Formula & Space group & Method & Remark & Enthalpy of mixing ΔH$_{mix}$ from the I41/a end members BaRuO$_{4}$ and MgRuO$_{4}$ [meV atom⁻¹] \\
\hline
BaMgRu$_{2}$O$_{8}$ & I$\bar{4}$, no. 82 & DFT-r2SCAN & doubtful: the cell and its end members may not have kept one structure & 115.4 \\